Within SevenNet-l3i5 (machine-learned potential), a neutral hydrogen interstitial defect (H_i) in ordered Sn0.5Ge0.5O2 (Cmmm) (vs. pure elements, 24 atoms/cell) is found to have a ΔEf of 0.5 eV.